Simulation summary

a free-standing (110) slab of tetragonal (P42/nmc) Hf0.5Zr0.5O2 with 8 cation layers (indexed on a 3.6 × 3.6 × 5.2 Å cell, Hf and Zr in alternate planes, with 2 × (O replaced by 2 F) on each face per 26 Å² cell) was studied in r2SCAN+rVV10 (remark: not checked against measurements; it may have no barrier to the lower form; only metastable), where its mean cation Bader charge in cation layer 1 (counted from the face with the higher vacuum level) equals 2.78 e, its mean cation Bader charge in cation layer 2 (counted from the face with the higher vacuum level) equals 2.68 e, its mean cation Bader charge in cation layer 3 (counted from the face with the higher vacuum level) equals 2.67 e, its mean cation Bader charge in cation layer 4 (counted from the face with the higher vacuum level) equals 2.67 e, its mean cation Bader charge in cation layer 5 (counted from the face with the higher vacuum level) equals 2.68 e and its mean cation Bader charge in cation layer 6 (counted from the face with the higher vacuum level) equals 2.68 e. Within r2SCAN+rVV10, a free-standing (011) slab of polar orthorhombic (Pca21) HfO2 with 8 cation layers (polar axis c, at -1.5% biaxial strain, with 1 × (OH⁻ added on the positive face and H⁺ added on the negative face) per 36 Å² cell) (remark: not checked against measurements) is found to have a mean cation Bader charge in cation layer 1 (counted from the polarization's positive face) of 2.61 e, a mean cation Bader charge in cation layer 2 (counted from the polarization's positive face) of 2.63 e, a mean cation Bader charge in cation layer 3 (counted from the polarization's positive face) of 2.65 e, a mean cation Bader charge in cation layer 4 (counted from the polarization's positive face) of 2.65 e, a mean cation Bader charge in cation layer 5 (counted from the polarization's positive face) of 2.66 e and a mean cation Bader charge in cation layer 6 (counted from the polarization's positive face) of 2.66 e. a free-standing (011) slab of polar orthorhombic (Pca21) ZrO2 with 8 cation layers (polar axis c, in-plane lattice relaxed, with areas as cut, bare, faces named by its polarization as cut) was studied in r2SCAN+rVV10 (remark: not checked against measurements; the film left that phase as it relaxed, and what it became depends on the search), where its mean cation Bader charge in cation layer 1 (counted from the polarization's positive face) equals 2.62 e, its mean cation Bader charge in cation layer 2 (counted from the polarization's positive face) equals 2.64 e, its mean cation Bader charge in cation layer 3 (counted from the polarization's positive face) equals 2.66 e, its mean cation Bader charge in cation layer 4 (counted from the polarization's positive face) equals 2.66 e, its mean cation Bader charge in cation layer 5 (counted from the polarization's positive face) equals 2.66 e and its mean cation Bader charge in cation layer 6 (counted from the polarization's positive face) equals 2.66 e.